Calculated properties

Ru-Mo-Ni compound RuMo4Ni in P3m1, no. 156, at 5 GPa | SOGGA | average volume per atom: 14.0 Å³ per atom
Co-Pt-Zn compound CoPt5Zn4 in P4/mmm, no. 123 | LDA | DOS within ~0.2 eV of EF: 0.467 states/eV per atom | spin polarisation near the Fermi level: -43.28 % | largest local magnetic moment (spin contribution): 1.857 Bohr magnetons